Simulation summary

Formula; Symmetry; Case; Theory; c lattice constant [Å]; Crystallographic density D_x [g/cc]; Mean distance to the closest neighbouring atom [Å]; min. N–1NN distance [Å]; Largest N–ligand distance in the first coordination shell [Å]; ε_zz (z normal to the (101̄0) plane) [%]
CrTiNbN₃ (chromium titanium niobium nitride); P3m1; biaxial ε_∥ = +0.75%, (101̄0) plane; DFT (PBEsol); 7.286; 6.835; 2.086; 2.052; 2.197; -0.564